First-principles data

Crystal	Space group	Functional	Remark	Mixing energy relative to ZrTiS4 and HfTiS4 in the C2/m structure [meV per atom]
HfZrTi2S8	P-1	PET-MAD-S 1.6 (machine-learned potential)	doubtful: it includes the strain energy of another functional's geometry	-0.564